Calculated properties

Sb4S4I3Cl (space group Cm) | r2SCAN+D3(BJ) | mean S-site bond distance (CN = 3): 2.671 Å
ordered BiSI0.75Cl0.25 (space group No. 8) | r2SCAN+D3(BJ) | mean S-site bond distance (CN = 3): 2.736 Å